## Sc2Co3Ga in No. 166, uniaxial strain ∥ [1-100]: +0.5%
r2SCAN results
N(E) within ~0.2 eV of E_F: 1.127 states/eV per atom
E_strained − E_unstrained: 0.196 meV atom⁻¹
axial stress under uniaxial loading (tensile positive): 0.931 GPa

## In2Al2NSb3 in P-4m2
HSE06 results
N(E) within ~0.2 eV of E_F: 0.045 states/eV per atom
arithmetic mean of the Voigt and Reuss shear moduli: 30.40 GPa
Young's modulus E in the Hill approximation: 78.57 GPa
single-crystal elastic constant C11: 114.1 GPa
single-crystal elastic constant C12: 31.91 GPa
single-crystal elastic constant C13: 47.68 GPa

## Sc4Sb3Se in Pm-3m
r2SCAN results
bulk modulus B_0: 74 GPa

## Co2Ni2GaHg3 in No. 69
MACE-MPA-0 (machine-learned potential) results
cell volume per atom: 15.0 Å³/atom

## dihafnium sulfide in No. 194
GW (G0W0 from PBEsol) results
remark: doubtful
N(E) within ~0.2 eV of E_F: 0.389 states/eV per atom

## ordered Cs0.5Rb0.5AgBr0.5Cl1.5 in No. 8
HSE06 results
cell volume per atom: 33.5 Å³/atom

## Lu3AlN in Pm-3m
PET-OMAD-S (machine-learned potential) results
ΔH_f: -0.94 eV atom⁻¹

## Mn2InP2 in Cmmm, on the lattice of Mn2InB2
BEEF-vdW results
N(E) within ~0.2 eV of E_F: 0.550 states/eV per atom